{"formula": "As2Se3 with an amorphous structure", "case": "reaction As-Se + HF → As-F + H-Se of one molecule with one As-Se bond, before the molecule arrives, at one 2.49 Å bond selected for its low-energy transition state, attacked As coordinated to 3 Se, leaving Se to 2 As at 90° to that bond", "xc": "r²SCAN+rVV10", "remark": "a learned potential made the glass", "net atomic charge on the attacked As (Bader) [e]": 0.60, "QTAIM charge of the leaving Se atom [e]": -0.36}